Compound; Case; Method; Remark; Result
TiH(CH3)Cl2* → Ti(CH3)Cl2* + H* step on the Al-terminated γ-TiAl(110) slab; -; harmonic transition-state theory on r2SCAN+rVV10//rev-vdW-DF2; "the same calculation in rev-vdW-DF2 missed its lab check on barriers; the slab's lower magnetic state isn't used"; "log10 of the forward rate constant in s⁻¹ (200 °C) 8.6; log10 of the forward rate constant in s⁻¹ (300 °C) 9.5; log10 of the forward rate constant in s⁻¹ (400 °C) 10.1"
amorphous mixed oxide of indium, gallium and zinc in the atomic proportions 5:1:6; "H atom (of a hydroxyl; nearest O at 0.971 and 2.73 Å; its O has Zn at 1.99 Å (which has 4 O), Zn at 2.08 Å (4 O), In at 2.35 Å (6 O)) at interstitial H (charge -1; as a hydroxyl; nearest metals Zn at 2.4 Å, Zn at 2.5 Å, In at 2.7 Å, Zn at 2.9 Å and Zn at 3.3 Å)"; HSE06 on r2SCAN geometries; "such values missed their lab check, which had only other elements; a learned potential made the glass; it may ionize in a larger cell; metals trap two of the electrons, and in HSE06 such forms are almost never as stable as charge +1"; "quadrupole coupling C_Q of ²H 0.290 MHz; field-gradient asymmetry η 0.01"